formula, case, theory, remark, E_vac − E_CBM [eV]
In2 S1 Se1, "sheet, two layers, turned 180°, Se over S", r²SCAN+rVV10, doubtful, 4.7
GaS (gallium(II) sulfide), "sheet, two layers, parallel, S over S", r²SCAN+D3(BJ), -, 3.7